r2SCANh gives LiTaSF4 in Imm2 a computed energy band gap of 4.67 eV. HSE predicts that Ge1 Mg1 O6 Te1 in P4_2nm has a computed Eg^dir of 3.10 eV and a computed band-gap energy (incl. SOC) of 3.11 eV. r²SCAN gives garnet-type Ca3In2Si3O12 an electron DOS mass of 0.44 m_0, a valence-band DOS effective mass of 24.37 m_0, a minimum CB to CB+1 separation ΔE_min around the CBM of 1.33 eV, a minimum directional electron effective mass of 0.44 m_0, an effective electron mass mn* in the direction of largest mass of 0.44 m_0 and a splitting between the spin-up and spin-down conduction band minima of 0.00 eV. r²SCAN predicts that the (103) surface of Mg2ZnO3 in Immm has a surface energy σ of 0.99 J/m^2. G₀W₀@r2SCAN predicts that the zinc palladium oxide ZnPdO3 in R3c (start: r²SCAN, carriers: electrons) has a smallest principal electron effective mass (G₀W₀) of 0.98 m_0, a G₀W₀ conduction-band effective mass in the heavy-mass direction of 2.10 m_0, an assured conduction-band density of states effective mass in the G0W0 approximation of 2.96 m_0, a G0W0 Fermi surface complexity factor for electrons of 3.9 and an assured electron complexity factor (G0W0) of 3.9. r2SCAN+rVV10 predicts that ordered Hg0.25Cd0.75Se in P-4m2 has a computed energy band gap of 0.54 eV. a calculation of effective masses (r2SCAN on HSE06's structure, without spin-orbit coupling) predicts that As2 O7 Si1 in P6_3/m has a splitting between the top two valence bands at the VBM of 0.00 eV. Ziman's formula (on r2SCAN's electron-phonon coupling, with PBEsol's spin-orbit correction) predicts that ScIr2In intermetallic in Fm-3m (spin-orbit: if heavy) has a phonon-limited TCR at 300 K (r2SCAN, including any SOC correction) of 0.356 % per K. r2SCAN+U predicts that Ba1 Li1 O12 Si4 V2 in P2_1/m has a maximum magnetic moment on an individual atom of 1.82 Bohr magnetons, a magnetization of 0.00 T and an energy of the lowest non-ferromagnetic order relative to the ferromagnetic state of -13.6 meV per magnetic atom. r2SCAN+rVV10 gives the (111) surface plane of cesium lithium zinc telluride CsLiZn2Te3 in P4_2/mmc (remark: perhaps lowered by a distortion) a surface energy σ of 0.26 J/m^2. r²SCAN predicts that the (010) surface plane of silver gold germanide Ag2AuGe in Pmm2 has a surface energy σ of 0.66 J/m^2. r2SCAN+rVV10 predicts that Nb2NiSe6 in P-3m1 has a density of 6.32 g/cm^3, a formation energy with respect to competing phases of 19 meV per atom, a cohesive energy of the solid of 4.63 eV per atom and a density of states at the Fermi level of 0.47 per eV per atom. TASK predicts that chalcopyrite CuGaS2 has a computed TASK lowest direct band gap minus fundamental band gap of 0.00 eV. r2SCAN+rVV10 predicts that the sodium selenide Na3Se4 in P-6m2 has a formation energy per atom of -0.77 eV per atom. r²SCAN gives the (105) surface plane of calcium yttrium oxide Ca3YO4 in I4/mmm a surface energy σ of 0.90 J/m^2. HSE predicts that Al2 O7 Si2 in C2/c has a computed energy band gap of 7.17 eV.